## (Be, Sn)-codoped w-AlN with Be on 12.5% and Sn on 12.5% of cation sites, σ = 0, Al$_{36}$Be$_6$Sn$_6$N$_{48}$ SQS (one configuration), homogeneous P reversal, wurtzite → h-BN-like → inverted wurtzite
DFT-LDA results
remark: not checked against measurements
switching barrier: 250.6 meV per formula unit
energy of the reversed state relative to the start, with the dopants left in place: -2.4 meV per formula unit
spontaneous polarization (half the charge switched along c): 134.7 μC/cm²

## (Zn, Sn)-codoped w-AlN with Zn on 25% and Sn on 25% of cation sites, σ = 0, Al$_{24}$Zn$_{12}$Sn$_{12}$N$_{48}$ SQS (one configuration), homogeneous P reversal, wurtzite → h-BN-like → inverted wurtzite
HSE06 on r2SCAN+rVV10 geometries results
remark: not checked against measurements
switching barrier: 296.0 meV per formula unit

## polar orthorhombic (Pca21) HfO2 with Tm on 12.5% of the cation sites and compensating vacancies on 3.12% of the O sites, stress-free, one quasi-random Hf28Tm4O62 cell, uniform polarization reversal with oxygen crossing the cation planes, through Pbcm
HSE06 on r2SCAN+rVV10 geometries results
remark: not checked against measurements
switching barrier: 204.6 meV per formula unit

## wurtzite AlN with Mg on 16.7% of the cation sites and Ge on 16.7% of the cation sites, stress-free, one quasi-random Al32Mg8Ge8N48 cell, uniform polarization reversal through the layered hexagonal structure
r2SCAN meta-GGA results
remark: not checked against measurements
switching barrier: 261.7 meV per formula unit
energy of the reversed state relative to the start, with the dopants left in place: -1.9 meV per formula unit
spontaneous polarization (half the charge switched along c): 132.4 μC/cm²

## orthorhombic Pca2₁ Hf$_{0.5}$Zr$_{0.5}$O$_2$, Hf$_{16}$Zr$_{16}$O$_{64}$ SQS (one configuration), (101) film strained biaxially by -1%, collective polarization reversal, anions crossing the cation planes, Pbcm-mediated
r2SCAN meta-GGA results
remark: not checked against measurements
switching barrier: 153.8 meV per formula unit
spontaneous polarization (half the charge switched along c): 67.6 μC/cm²

## wurtzite ZnO with Li on 4.17% of the cation sites and compensating vacancies on 2.08% of the O sites, cell relaxed to zero stress, single Zn$_{46}$Li$_2$O$_{47}$ SQS, lowest-energy polarization inversion path found with no imposed uniformity, 48 f.u.
DFT-LDA results
remark: not checked against measurements
switching barrier: 57.5 meV per formula unit

## HfO$_2$ (polar orthorhombic, No. 29) doped with Al and V on 3.12% and 3.12% of the cation sites respectively, cell relaxed to zero stress, single Hf$_{30}$AlVO$_{64}$ SQS, all units switched together through Pbcm, oxygen penetrating the cation planes
DFT (PBEsol) results
remark: not checked against measurements
switching barrier: 155.0 meV per formula unit
energy of the reversed state relative to the start, with the dopants left in place: -2.4 meV per formula unit
spontaneous polarization (half the charge switched along c): 74.1 μC/cm²

## Sr-substituted polar orthorhombic Hf$_{0.5}$Zr$_{0.5}$O$_2$ with Sr on 3.12% of cation sites and 1.56% of the O sites vacant to compensate it, (111) film, ε$_{xx}$ = ε$_{yy}$ = -1%, single SQS cell (Zr$_{16}$Hf$_{15}$SrO$_{63}$), lowest unconstrained switching pathway found, 32 f.u. switched
DFT-LDA results
remark: not checked against measurements
switching barrier: 39.7 meV per formula unit

## ZrO$_2$:Al (Pca2₁, Al on 12.5% of cation sites, 3.12% of O sites vacant for charge balance), dopants filling adjacent (010) cation planes in turn, stress-free Zr$_{28}$Al$_4$O$_{62}$ supercell, uniform polarization switching through the Pbcm phase, oxygen passing through the cation planes
r2SCAN+rVV10 results
remark: not checked against measurements; the polar phase is strongly distorted; includes an atom's hop to another site
switching barrier: 158.7 meV per formula unit
energy of the reversed state relative to the start, with the dopants left in place: 16.3 meV per formula unit
spontaneous polarization (half the charge switched along c): 79.4 μC/cm²

## wurtzite GaN with In on 16.7% of the cation sites, (0001) film at -2% biaxial strain, one quasi-random Ga40In8N48 cell, uniform polarization reversal through the layered hexagonal structure
r2SCAN+rVV10 results
remark: not checked against measurements
switching barrier: 646.5 meV per formula unit
energy of the reversed state relative to the start, with the dopants left in place: 0.2 meV per formula unit
spontaneous polarization (half the charge switched along c): 137.4 μC/cm²

## Tm-substituted polar orthorhombic ZrO$_2$ with Tm on 6.25% of cation sites and 1.56% of the O sites vacant to compensate it, zero stress, single Zr$_{30}$Tm$_2$O$_{63}$ SQS, homogeneous polarization switching via the tetragonal phase
DFT-LDA results
remark: not checked against measurements
switching barrier: 25.6 meV per formula unit
energy of the reversed state relative to the start, with the dopants left in place: 9.9 meV per formula unit
spontaneous polarization (half the charge switched along c): 50.8 μC/cm²

## (Be, Ge)-codoped w-GaN with Be on 8.33% and Ge on 8.33% of cation sites, σ = 0, Ga$_{40}$Be$_4$Ge$_4$N$_{48}$ SQS (one configuration), homogeneous P reversal, wurtzite → h-BN-like → inverted wurtzite
HSE06 on r2SCAN+rVV10 geometries results
remark: not checked against measurements
switching barrier: 451.6 meV per formula unit

## La-substituted polar orthorhombic ZrO$_2$ with La on 6.25% of cation sites and 1.56% of the O sites vacant to compensate it, (111)-oriented film at 0% epitaxial strain, biaxial, one Zr$_{30}$La$_2$O$_{63}$ special quasirandom structure, uniform switching in which polar layers become spacers and vice versa
HSE06 on r2SCAN+rVV10 geometries results
remark: not checked against measurements
switching barrier: 34.0 meV per formula unit

## polar orthorhombic (Pca21) ZrO2 with Sr on 6.25% of the cation sites and Mo on 6.25% of the cation sites, stress-free, one quasi-random Zr28Sr2Mo2O64 cell, uniform polarization reversal with oxygen crossing the cation planes, through Pbcm
DFT (PBEsol) results
remark: not checked against measurements
switching barrier: 111.4 meV per formula unit
energy of the reversed state relative to the start, with the dopants left in place: 2.8 meV per formula unit
spontaneous polarization (half the charge switched along c): 68.5 μC/cm²

## wurtzite Al$_{0.75}$Sc$_{0.25}$N doped with Hf (6.25% of cation sites), charge-compensated by cation vacancies (2.08% of cation sites), Al$_{32}$Sc$_{12}$Hf$_3$N$_{48}$ SQS (one configuration), (0001) film strained biaxially by -1%, homogeneous +P to -P or reverse switching through the layered hexagonal structure
r2SCAN+rVV10 results
remark: not checked against measurements
switching barrier: 256.4 meV per formula unit
energy of the reversed state relative to the start, with the dopants left in place: 9.7 meV per formula unit
spontaneous polarization (half the charge switched along c): 108.5 μC/cm²

## HfO$_2$ (Pca2₁) doped with Ce at 6.25% of the cation sublattice, (001) film, ε$_{xx}$ = ε$_{yy}$ = +3%, single SQS cell (Hf$_{30}$Ce$_2$O$_{64}$), lowest unconstrained switching pathway found, 32 f.u. switched
DFT (PBEsol) results
remark: not checked against measurements; the path passes a structure below both polar states; its saddle is one of uniform reversal
switching barrier: 5.1 meV per formula unit

## Hf$_{0.5}$Zr$_{0.5}$O$_2$ (polar orthorhombic, No. 29) doped with Y and Ta on 6.25% and 6.25% of the cation sites respectively, (001)-oriented film at +2% epitaxial strain, biaxial, one Hf$_{14}$Zr$_{14}$Y$_2$Ta$_2$O$_{64}$ special quasirandom structure, uniform switching in which polar layers become spacers and vice versa
r2SCAN meta-GGA results
remark: not checked against measurements
switching barrier: 4.6 meV per formula unit
energy of the reversed state relative to the start, with the dopants left in place: -2.4 meV per formula unit
spontaneous polarization (half the charge switched along c): 41.9 μC/cm²

## polar orthorhombic ZrO$_2$ (Pca2₁) with N on 3.12% of anion sites, charge-compensated by vacancies on 1.56% of O sites, (001) film, -2% biaxial strain, Zr$_{32}$O$_{61}$N$_2$ supercell, uniform switching with O crossing the cation planes via Pbcm
DFT-LDA results
remark: not checked against measurements
switching barrier: 131.7 meV per formula unit
energy of the reversed state relative to the start, with the dopants left in place: 17.8 meV per formula unit
spontaneous polarization (half the charge switched along c): 66.9 μC/cm²

## (Zn, Si)-codoped w-AlN with Zn on 16.7% and Si on 16.7% of cation sites, Al$_{32}$Zn$_8$Si$_8$N$_{48}$ SQS (one configuration), (0001) film strained biaxially by -3%, homogeneous +P to -P or reverse switching through the layered hexagonal structure
r2SCAN meta-GGA results
remark: not checked against measurements
switching barrier: 678.2 meV per formula unit
energy of the reversed state relative to the start, with the dopants left in place: 0.4 meV per formula unit
spontaneous polarization (half the charge switched along c): 151.7 μC/cm²

## Sc-substituted polar orthorhombic HfO$_2$ with Sc on 6.25% of cation sites and 1.56% of the O sites vacant to compensate it, Hf$_{30}$Sc$_2$O$_{63}$ SQS (one configuration), (001) film strained biaxially by -1%, collective polarization reversal, o-t-o path
r2SCAN+rVV10 results
remark: not checked against measurements
switching barrier: 67.8 meV per formula unit
energy of the reversed state relative to the start, with the dopants left in place: 6.0 meV per formula unit
spontaneous polarization (half the charge switched along c): 53.2 μC/cm²

## calcium-doped wurtzite ZnO (25% of cation sites), Zn$_{36}$Ca$_{12}$O$_{48}$ SQS (one configuration), (0001) film strained biaxially by +2%, homogeneous +P to -P or reverse switching through the layered hexagonal structure
r2SCAN meta-GGA results
remark: not checked against measurements
switching barrier: 98.2 meV per formula unit
energy of the reversed state relative to the start, with the dopants left in place: 3.6 meV per formula unit
spontaneous polarization (half the charge switched along c): 59.8 μC/cm²

## polar orthorhombic Hf$_{0.5}$Zr$_{0.5}$O$_2$ (S.G. 29, Pca21), 1.56% O site vacancies, uncompensated, Hf$_{16}$Zr$_{16}$O$_{63}$ SQS (one configuration), (111) film strained biaxially by 0%, collective polarization reversal, o-t-o path
r2SCAN+rVV10 results
remark: not checked against measurements
switching barrier: 61.1 meV per formula unit
energy of the reversed state relative to the start, with the dopants left in place: -0.3 meV per formula unit
spontaneous polarization (half the charge switched along c): 54.7 μC/cm²
spontaneous polarization (normal to the film): 32.0 μC/cm²

## (Zn, Hf)-codoped w-AlN with Zn on 8.33% and Hf on 8.33% of cation sites, Al$_{40}$Zn$_4$Hf$_4$N$_{48}$ SQS (one configuration), (0001) film strained biaxially by +3%, homogeneous +P to -P or reverse switching through the layered hexagonal structure
DFT (PBEsol) results
remark: not checked against measurements
switching barrier: 141.7 meV per formula unit
energy of the reversed state relative to the start, with the dopants left in place: -1.7 meV per formula unit
spontaneous polarization (half the charge switched along c): 107.9 μC/cm²

## wurtzite ZnO with Ca on 41.7% of the cation sites, stress-free, one quasi-random Zn28Ca20O48 cell, lowest unconstrained path found for polarization reversal in 48 formula units
DFT (PBEsol) results
remark: not checked against measurements
switching barrier: 20.9 meV per formula unit